First-principles data

Pt on S's site in free-standing monolayer 2H-MoS2 was studied in rev-vdW-DF2 (remark: such values missed their lab check), where its transition level above valence band (0/-1) equals 1.90 eV, its transition level below conduction band (0/-1) equals -0.17 eV and its transition level relative to the vacuum level (0/-1) equals -4.26 eV.

An isolated 1.88 nm thick (10-10) slab of Ru (ruthenium) (P63/mmc) (16 atomic layers, Ru termination top and bottom, bulk-truncated d_12 = 0.78 Å) was studied in RPBE on rescaled r²SCAN geometries (remark: functionals differ widely on its moments), where its density of states at the Fermi level equals 1.06 states/(eV atom).